4H-CSi, +2.4% biaxial strain in (0001), no Poisson relaxation
functional: HSE06@PBE
calculated smallest direct gap: 4.320 eV
measured: unstrained CSi (3C, F-43m): smallest direct gap 6.0 eV (298 K)